Calculated properties

Compound	Space group	Case	Method	Result
FeVAs2	P-3m1	-	PET-OMat-S (machine-learned potential)	bulk modulus B0 127 GPa
InAlNSb	P3m1	+1% uniaxial strain along [0001]	DFT (LDA)	lowest zone-centre optic mode frequency (negative when imaginary) 63.85 1/cm
TaMo2ReS8	Pmm2	-1.5% biaxial strain in the (010) plane	r2SCAN+D3(BJ)	maximum distance from S to its first-shell neighbors 2.435 Å; strain component in the direction normal to (010) 0.606 %
Ni6SbSe2	I4mm	-	WC	formation energy from the elements -0.10 eV/atom